Computed values

Task: estimate the HSE06 ΔSCF on r2SCAN+rVV10 geometries result for a surface Hf atom (bonded to 6 O, and to N of the adsorbate; 1.0 Å below the adsorbate-free surface's top heavy atom) beside reacted ZrCp(NMe2)3 (turned into C11H24N3Zr (with H from the slab, on Hf and O)) on hydroxylated m-HfO2(001) slab with 7.6 bridge-bonded OH per nm² of surface (adsorbate coverage of 0.95 per nm²) (remark: its lab check passed, but had no case like this; its calibration, in a metal, may not carry over; other products may be lower; less sure for a transition metal in a compound).
Answer: Hf 4f7/2 core ionization energy (relative to the vacuum level of the surface with no adsorbate, calibrated using one experimental peak) 21.56 eV